Calculations on Be substituting for Li in LiB6C [Amm2] (1 in 8) with PBEsol (remark: doubtful) yield a total magnetic moment per cell of 0.111 μB and a largest on-site spin moment of 0.013 μB.
With MS0, we obtain for Ni replacing Fe in RbFeS2 (rubidium iron sulfide) [Immm] (1 in 8) a total magnetic moment per cell of 2.002 μB and a largest on-site spin moment of 3.324 μB.
With vdW-DF-cx, we obtain for As replacing Zn in ilmenite-type zinc metatitanate (1 in 8) a total magnetic moment per cell of 0.982 μB and a largest on-site spin moment of 0.211 μB.
Calculations on In replacing Pd in BaLa2PdO5 (barium lanthanum palladium oxide) [P4/mbm] (1 in 4) with PBEsol yield a total magnetic moment per cell of 0.926 μB and a largest on-site spin moment of 0.217 μB.
With r²SCAN+rVV10, we obtain for S substituting for O (next to 1 Mg and 2 Ni) in Mg2Ni3O8 [C2/m] (1 in 16) a total magnetic moment per cell of 2 μB and a largest on-site spin moment of 0.807 μB.
With r2SCAN, we obtain for Mo replacing Ge in half-Heusler TiPtGe (25% Mo) (remark: doubtful: the moment doesn't fit the electron count, so bands are partly filled on this k-mesh) a total magnetic moment per cell of 1.75 μB and a largest on-site spin moment of 1.272 μB.
Calculations on Sn replacing Al in LuAlB2O6 [R-3] (1 in 4) with r²SCAN+D3(BJ) yield a total magnetic moment per cell of 1 μB and a largest on-site spin moment of 0.273 μB.
Calculations on Na replacing Ca (site 1 of 3) in SrCa5O6 (strontium calcium oxide) [C2/m] (1 in 15) with HSE06 (remark: doubtful) yield a total magnetic moment per cell of 1 μB.